Compound & Space group & Case & Method & Energy relative to the unstrained cell [meV/atom] & Mean in-plane stress, positive in tension [GPa] \\
\hline
ilmenite-type ZnGeO3 & R-3 & -1% biaxial strain in the (10-10) plane & rigid-ion Morse (force field) & 2.251 & -3.759 \\